Computed values

r2SCAN+U+rVV10 shifted to the HSE06 gap run on Br6 Mn1 Pd1 (space group C2/m, monoclinic) finished: long-wavelength refractive index = 3.03, ion-clamped dielectric constant = 9.17, refractive index n (λ = 589 nm) = 3.34, optical birefringence (λ → ∞) = 0.708, refractive-index anisotropy at 589 nm = 1.035, direct absorption edge (α = 1 μm⁻¹) = 1.18 eV
r2SCAN+U shifted to the HSE06 gap run on BaCoWO6 (space group C2) finished: direct absorption edge (α = 1 μm⁻¹) = 3.19 eV, calculated E_onset − Eg = 0.09 eV, direct absorption edge (α = 10 μm⁻¹) = 3.26 eV, absorption coefficient at 589 nm from direct transitions = 0.00 per μm, ideal PCE at 0.5 μm absorber thickness (direct transitions only) = 2.7 %
r²SCAN run on Al2 Cu2 Ir1 Pt1 Zr2 (space group P-4m2, tetragonal) finished: E_f = -0.75 eV atom⁻¹
r²SCAN run on Mg3Rh2In (space group Cmmm) finished: second-order elastic constant C44 = 89.1 GPa, second-order elastic constant C55 = 66.3 GPa, second-order elastic constant C66 = 0.8 GPa
r²SCAN run on Nb2 Pd1 Rh9 (space group P4/mmm, tetragonal) finished: V/N = 14.3 A^3/atom
r²SCAN run on RbLi6IrO6 (space group R-3m) finished: magnitude of the Li quadrupole coupling constant = 0.189 MHz, Li NQR frequency ν_NQR (highest line) = 0.096 MHz, electric field gradient Vzz at O = 9.53 ×10²¹ V/m², quadrupole asymmetry parameter for oxygen = 0.41, magnitude of the O quadrupole coupling constant = 5.90 MHz, O NQR frequency ν_NQR (highest line) = 1.72 MHz
r²SCAN run on Al2 Ga1 Ni2 (space group P-3m1, trigonal) finished: worst-axis ρ0λ = 22.8 ×10⁻¹⁶ Ω m²
r²SCAN run on Hf2 N3 Y1 (space group P-3m1, trigonal) finished: R(450 nm) = 49 %, R(550 nm) = 87 %, R(633 nm) = 92 %, R(650 nm) = 92 %
r²SCAN run on Ca1 O2 (space group C2/c, monoclinic) finished: conduction-band effective mass along a = 0.43 m_e, me* along b = 1.5 m_e, out-of-plane (⊥ ab) electron effective mass m* = 12 m_e
r²SCAN run on Mg23 Y6 Zn1 (space group Fm-3m, cubic) finished: E_f = -0.10 eV atom⁻¹
r²SCAN run on CrNi5 (space group Cmmm) finished: unscreened Drude plasma energy = 4.08 eV, minimum principal-axis bare plasma energy ħω_p,min = 3.61 eV, energy of the lowest plasmon mode = 11.85 eV, plasmonic quality factor −ε1/ε2 at 633 nm = 0.44, solar absorptance of an opaque sample = 31 %, T_lum (film thickness 10 nm) = 17 %
r²SCAN run on Ni1 Ru1 Sb6 (space group C2/m, monoclinic) finished: shortest Ni–Sb bond length = 2.57 Å, shortest Ru–Sb bond length = 2.59 Å
r²SCAN run on Al2 Ta2 Ti3 (space group R-3m, rhombohedral) finished: Fermi-level DOS projected onto Ti 3d orbitals (per eV per Ti atom) = 1.16, Fermi-level DOS projected onto Ta 5d orbitals (per eV per Ta atom) = 0.80, Fermi-level DOS projected onto Al 3p orbitals (per eV per Al atom) = 0.20
r²SCAN run on La3 P2 Rh9 (space group P-3m1, trigonal) finished: 3p orbital population per P atom (occupied states) = 3.3, occupied P 3p band centre relative to EF = -5.42 eV
r²SCAN run on As4 Hf1 Ni2 Pd2 Ti1 Zr1 (space group Pm, monoclinic) finished: E_f = -0.81 eV atom⁻¹
r2SCAN+rVV10 run on Ba1 F1 Mg1 Sb1 (space group P4/nmm, tetragonal) finished: second-order elastic constant C11 = 94.9 GPa, second-order elastic constant C12 = 18.2 GPa, second-order elastic constant C13 = 32.5 GPa, second-order elastic constant C33 = 51.4 GPa, second-order elastic constant C44 = 32.8 GPa, second-order elastic constant C66 = 25.2 GPa